DFT results

YWN3 [Pna2_1, no. 33] by HSE06 (remark: with a line 78% as strong at 116 cm⁻¹) → position of the strongest Raman peak above 50 cm⁻¹ (HSE06) 764 1/cm